First-principles data

Crystal	Space group	Theory	Remark	Result
Ba4BiI5	Immm	r²SCAN	doubtful: the differences between the cells may be largely numerical noise or rounding	hole conductivity effective mass (directional harmonic mean) 0.668 m_e
monoclinic Au₂VZr₃	Cm, monoclinic	PET-MAD-S 1.6 (machine-learned potential)	doubtful: it relaxed to a cell whose proportions differ from the given one's by over 8%; without LO-TO splitting	maximum zone-center phonon frequency (no LO-TO splitting) 254 cm⁻¹